1. hexagonal Nb4V3Cr3Si2 in P-6m2, no. 187: DFT-r2SCAN E_form -0.3 eV/atom
2. monoclinic Li2ZnSnS4 in C2/m, no. 12: r2SCAN+rVV10 volume 22 Å³ per atom
3. monoclinic ZnNi4O5 in C2/m, no. 12, (31-2) surface plane: r2SCAN+U ionization potential 5.2 eV
4. tetragonal CuMg2O3 in P4/nmm, no. 129: r2SCAN+U+rVV10 net magnetization 0.0 μ_B/atom
5. LiCuP2S6 in P42/m: DFT-r2SCAN density ρ 2.43 g/cm³, energy above the lowest-energy combination of other phases 14 meV per atom, atomisation energy per atom 3.47 eV/atom
6. monoclinic LiBeAl3Si33C36 in Cm, no. 8: DFT-r2SCAN volume 10 Å³ per atom
7. tetragonal ThMgSbN in P4/nmm, no. 129: DD-r2SCANH with spin-orbit coupling smallest vertical gap relative to the band gap E_g, both from DD-r2SCANH 0.27 eV
8. orthorhombic ZrMo3Te6I2 in Cmcm, no. 63: r2SCAN+rVV10 E_form -0.4 eV/atom
9. orthorhombic CdSc2O4 in Cmcm, no. 63: DFT-r2SCAN E_form -3.1 eV/atom
10. monoclinic Cs15Ca16PdI16Br32 in Cm, no. 8: r2SCAN0 (remark: the magnetic order is undecided) net magnetization 0.0 μ_B/atom
11. Pt63Bi in Fm-3m: DFT-r2SCAN (remark: the magnetic order is undecided) net magnetization 0.2 μ_B/atom
12. trigonal Ge3Te5 in P-3m1, no. 164: DFT-r2SCAN net magnetization 0.0 μ_B/atom
13. orthorhombic Li4TaN3 in Ibca, no. 73: DFT-r2SCAN E_form -1.1 eV/atom
14. CaB2O4-I: r2SCAN+rVV10 ⟨γ⟩_Wulff 0.82 J m-2, percentage area of the main crystallographic form in the equilibrium habit 33 %, flatness of the Wulff polyhedron 1.55, elongation of the equilibrium crystal habit 1.12, ECS sphericity 0.85, formation energy of a 5 nm nanoparticle -2.871 eV/atom
15. tetragonal Lu2RuAl in P4/mmm, no. 123: DFT-r2SCAN K_0 95 GPa
16. orthorhombic YPd4AuHg in Cmmm, no. 65, (010) surface plane: DFT-r2SCAN WF 4.5 eV
17. orthorhombic Li2FeAlO4 in C222_1, no. 20, (110) surface plane: DFT-r2SCAN γ_surf 1.2 J m-2
18. tetragonal Mn2RuCu in P4/mmm, no. 123: DFT-r2SCAN density ρ 8.64 g/cm³, energy above the lowest-energy combination of other phases -24 meV per atom, atomisation energy per atom 4.29 eV/atom, N(E_F) 0.37 per eV per atom
19. Ba12MoZnSn3P11 in P1: r2SCAN+rVV10 K_0 38 GPa
20. hexagonal Rb2PaTaO6 in P6_3/mmc, no. 194: DFT-r2SCAN calculated bandgap energy 2.9 eV
21. monoclinic Bi3AsS6 in P2_1/m, no. 11: HSE06+D3 calculated bandgap energy 1.1 eV
22. orthorhombic Ca2MgSi3 in Pnnm, no. 58: DFT-PBEsol density ρ 2.45 g/cm³, N(E_F) 0.19 per eV per atom
23. Li2Ti4N5 in P-3m1, (0001) surface: DFT-r2SCAN γ_surf 0.3 J m-2
24. rhombohedral Sc2W3O12 in R-3c, no. 167: DFT-HSE06 calculated bandgap energy 5.7 eV